| crystal | space group | case | method | result |
|---|---|---|---|---|
| tricalcium disilicate (Ca3Si2O7) | P21/c, monoclinic | at 300 K | r2SCAN | frequency at which the normalised accumulated lattice thermal conductivity for 100 nm crystallites reaches 50% 71 cm^-1; frequency at which the normalised accumulated lattice thermal conductivity for 100 nm crystallites reaches 90% 275 cm^-1 |
| BaCa2Te3 | P-3m1 | - | HSE06 + spin-orbit coupling | undoped conductivity σ divided by scattering time τ at 900 K 7.4e-05 ×10¹⁸ per Ω m s |